Computed values

Task: estimate the LAK result for Cs4Al4Si19 (R3c).
Answer: net spin moment 0.00 μB per atom

Task: estimate the r2SCAN+rVV10 result for CaSnN2 (R-3m).
Answer: net spin moment 0.00 μB per atom

Task: estimate the r²SCAN result for Mo2RhB2 (Immm).
Answer: net spin moment 0.00 μB per atom

Q: What does r2SCAN+rVV10 give for CsMn2SbBr2 (P-42m) (remark: the magnetic order is undecided)?
A: The net spin moment is 0.14 μB per atom.

Q: What does LDA give for CsCl-type RuSi (Pm-3m)?
A: The net spin moment is 0.00 μB per atom.

Task: estimate the r²SCAN result for Sr2YAlO5 (P21/m).
Answer: net spin moment 0.00 μB per atom

Q: What does r²SCAN give for K3MnGa2O6(OH)4 (C2)?
A: The net spin moment is 0.00 μB per atom.

Q: What does rev-vdW-DF2 give for Na2Sn2Se3 (Cc)?
A: The net spin moment is 0.00 μB per atom.

Task: estimate the r²SCAN result for MgAl2ZrN4 (R-3m).
Answer: net spin moment 0.00 μB per atom

Task: estimate the r2SCAN+U result for GaMoO3 (R-3).
Answer: net spin moment 0.00 μB per atom

Task: estimate the r²SCAN result for Nb4WMo2Bi (Pmmm).
Answer: net spin moment 0.00 μB per atom

Task: estimate the r²SCAN result for NbAuSn2 (P31).
Answer: net spin moment 0.00 μB per atom

Q: What does r²SCAN give for CoTi2WN5 (Cmme) (remark: the magnetic order is undecided)?
A: The net spin moment is 0.23 μB per atom.

Q: What does r²SCAN give for Pd5Ag2Si3 (Cmc21)?
A: The net spin moment is 0.00 μB per atom.

Q: What does r2SCAN+U give for Ba2BiGaO5 (Pbcm)?
A: The net spin moment is 0.00 μB per atom.

Task: estimate the r²SCAN result for Li2Cu5AsCl (P4/nmm).
Answer: net spin moment 0.00 μB per atom

Task: estimate the r2SCAN+rVV10 result for Ti3PtP2 (Pnma).
Answer: net spin moment 0.00 μB per atom

Q: What does r²SCAN give for Y3Fe4Rh2Si6 (I4/mmm)?
A: The net spin moment is 0.67 μB per atom.

Task: estimate the r²SCAN result for Sc2MoO5 (P63/mmc) (remark: the magnetic order is undecided).
Answer: net spin moment 0.12 μB per atom

Q: What does r²SCAN give for Cu4HfO4 (P21)?
A: The net spin moment is 0.00 μB per atom.

Task: estimate the r²SCAN result for BC3N (R3m).
Answer: net spin moment 0.00 μB per atom

Q: What does r2SCAN+rVV10 give for FeScSe3 (Cmc21)?
A: The net spin moment is 0.00 μB per atom.

Task: estimate the BEEF-vdW result for MnPtO4 (Fdd2).
Answer: net spin moment 0.00 μB per atom

Task: estimate the r2SCAN+U result for InTiF4 (Pnma).
Answer: net spin moment 0.00 μB per atom